compound & symmetry & system & theory & remark & result \\
\hline
CuAu$_5$Se$_3$ & #164 & - & r²SCAN+rVV10 & - & mean atomic volume 23.5 Å³/atom \\
InOsO$_4$ & #30 & - & hybrid DFT (HSE06) & - & calculated minimum direct band gap 1.87 eV \\
BaGeO$_2$ & #2 & - & DFT (r2SCAN) & - & mean atomic volume 18.5 Å³/atom \\
Ru$_2$SiO$_6$ & #113 & - & DFT (r2SCAN) & - & mass per unit volume 6.25 g cm⁻³; energy above the convex hull of competing phases 83 meV atom⁻¹; E$_{coh}$ 5.53 eV/atom; total DOS at the Fermi energy 0.25 per eV per atom \\
SrSnO$_2$ & #61 & - & r²SCAN+rVV10 & - & E$_f$ -2.33 eV/atom \\
Fe13V8O32 & C2/m & - & DFT (r2SCAN) & - & mass per unit volume 4.77 g cm⁻³; energy above the convex hull of competing phases 27 meV atom⁻¹; E$_{coh}$ 5.62 eV/atom; total DOS at the Fermi energy 0.29 per eV per atom \\
Mn$_4$CoNi$_3$As$_4$ & #215 & - & DFT (r2SCAN) & - & net magnetic moment μ 1.26 μB per atom \\
Zr$_3$Co$_2$Pd$_2$In$_2$Sb & #119 & (116) surface plane & r²SCAN+rVV10 & - & vacuum work function 4.15 eV \\
SrGdMnRhO$_6$ & #7 & - & r²SCAN+U & - & mass per unit volume 7.20 g cm⁻³; energy above the convex hull of competing phases 41 meV atom⁻¹ \\
Tl$_2$TiO$_5$ & #62 & (101) surface plane & DFT (r2SCAN) & - & E$_{vac}$ − E$_{VBM}$ 6.72 eV \\
Ta$_2$Fe$_3$Cu & #194 & - & DFT (r2SCAN) & - & mass per unit volume 12.35 g cm⁻³; E$_{coh}$ 5.67 eV/atom; total DOS at the Fermi energy 0.764 per eV per atom \\
MgNiZrO$_4$ & #51 & - & r²SCAN+U & - & calculated band-gap energy 2.77 eV \\
TiWC$_2$ & #194 & - & DFT (r2SCAN) & - & mean atomic volume 10.2 Å³/atom \\
CaHgSn & #62 & - & r²SCAN+rVV10 & with spin-orbit coupling & energy above the convex hull of competing phases 63 meV atom⁻¹ \\
HfTa2Sn3 & Cmmm & - & DFT (r2SCAN) & - & mass per unit volume 11.11 g cm⁻³; energy above the convex hull of competing phases 43 meV atom⁻¹; E$_{coh}$ 5.47 eV/atom; total DOS at the Fermi energy 0.29 per eV per atom \\
ScPt$_2$Zn & #225 & (211) surface plane & DFT (r2SCAN) & - & surface formation energy 1.47 J m-2 \\
Be$_2$O(CN$_2$) & #115 & - & r²SCAN+rVV10 & - & E$_f$ -1.35 eV/atom \\
Pd$_5$Ge & #12 & - & DFT (r2SCAN) & - & ω$_{log}$ (r2SCAN) 12.7 meV; λ⟨ω²⟩ (r2SCAN) 49 meV² \\
ErCrCoSi$_2$ & #129 & (111) surface plane & DFT (r2SCAN) & - & surface formation energy 1.79 J m-2 \\
CoPd$_5$Sb$_3$ & #38 & - & DFT (r2SCAN) & - & mean atomic volume 17.1 Å³/atom \\
Fe$_2$GeO$_5$ & #26 & - & hybrid DFT (HSE06) & - & E$_f$ -1.67 eV/atom \\
Bi$_2$NiO$_5$ & #9 & - & r²SCAN+U+rVV10 & - & net magnetic moment μ 0.00 μB per atom \\
ScHf$_3$N$_5$ & #63 & - & DFT (r2SCAN) & - & E$_f$ -1.92 eV/atom \\
ThC & C2/m & (100) surface & DFT (r2SCAN) & - & surface formation energy 0.22 J m-2 \\
Cu4ZrTi2O8 & P2/m & - & DFT (r2SCAN) & - & V$_{avg}$ (vs. Li, lower cutoff 0.05 V) 1.01 V; Li storage capacity down to 0.05 V 673 mAh/g; volume change on Li uptake down to 0.05 V 46 % \\
Rb$_5$ZnGeBr$_3$ & #189 & - & DFT (r2SCAN) & - & mean atomic volume 48.9 Å³/atom \\
Ag$_2$ZnPtO$_4$ & #13 & non-spin-polarized & DFT (r2SCAN) & - & mass per unit volume 8.66 g cm⁻³; E$_{coh}$ 3.81 eV/atom \\
Li$_4$Mn$_8$Fe$_3$AlO$_{16}$ & #115 & - & r²SCAN+U & - & incompressibility 101 GPa \\
ordered Hg$_{0.6}$Cd$_{0.4}$Te & #160 & - & r²SCAN+rVV10 & - & mass per unit volume 7.01 g cm⁻³; energy above the convex hull of competing phases 2 meV atom⁻¹; E$_{coh}$ 2.04 eV/atom; total DOS at the Fermi energy 0.00 per eV per atom \\
CuCoO(AsO$_4$) & #2 & - & r²SCAN+U+rVV10 & - & E$_f$ -1.15 eV/atom \\
TaOI$_2$Cl & #12 & (201) surface plane & r²SCAN+rVV10 & - & surface formation energy 0.17 J m-2 \\
Y$_2$Cr$_3$S$_{12}$ & #2 & - & hybrid DFT (HSE06) & - & calculated band-gap energy 0.81 eV \\